DFT results

| Formula | Symmetry | Case | Theory | Remark | Result |
|---|---|---|---|---|---|
| Cs2SrMg2S4 | C2/m | - | SevenNet-l3i5 (machine-learned potential) | - | cell volume per atom 31 Å^3/atom |
| LiScSSe | Cc | - | HSE | - | cell volume per atom 25 Å^3/atom |
| ZnGa2SeS3 | Cm | - | r²SCAN | - | static dielectric constant κ 9 |
| Co2ZrGe2 | I4/mmm | -1.6% biaxial strain in the (110) plane | HSE | - | lowest optical phonon frequency at Γ (imaginary shown as negative) 149.6 cm⁻¹ |
| ordered Cd0.25Hg0.25Zn0.5Se | Cm | +2% uniaxial strain along [100], other dimensions held | HSE | - | lowest optical phonon frequency at Γ (imaginary shown as negative) 30.40 cm⁻¹ |
| GaBP2 | P3m1 | - | PET-OMAD-S (machine-learned potential) | - | cell volume per atom 16 Å^3/atom |
| Sr2ScPO6 | Fm-3m | - | LDA | - | theoretical direct gap E_g,dir 3.723 eV |
| Pb2CdSTe2 | P-3m1 | - | HSE | doubtful: it includes the strain energy of another functional's geometry | formation energy per atom -0.5 eV per atom |